Simulation summary

| formula | symmetry | case | functional | remark | result |
|---|---|---|---|---|---|
| Rb2NaLiTe2 | P-4m2 | - | r2SCAN | - | electron band mass 0.25 m_e |
| CdIn2GeO6 | R-3 | - | PBEsol | - | hole conductivity effective mass (directional harmonic mean) 1.625 m_e; shear modulus (VRH average) 63.58 GPa; VRH-averaged elastic modulus E 166.1 GPa; elastic stiffness coefficient c11 280.9 GPa; elastic stiffness coefficient c12 134.6 GPa |
| Li4CuAsBrCl | Imm2 | - | optPBE-vdW | - | computed lowest direct bandgap 1.154 eV |
| CsRbSn2O3 | #166 | (10-10) biaxial strain, ε∥ = -2.4%, ε⊥ = 0 | HSE06 | - | computed lowest direct bandgap 1.695 eV; strain energy 5.567 meV/atom; half-trace of the in-plane stress tensor (compression negative) -1.544 GPa |
| Hg4S3Se | #31 | - | LDA | doubtful: it includes the strain energy of another functional's geometry | E_form -0.2 eV atom⁻¹ |
| BaBeSbH | #156 | cell parameters taken from SrBeSbH | r2SCAN | - | computed bandgap energy 1.7 eV |
| LaCu4In2 | #139 | - | PBEsol | - | computed bandgap energy 0.0 eV |
| Ag2GaBSe3S | #1 | - | HSE06 | - | computed bandgap energy 2.1 eV |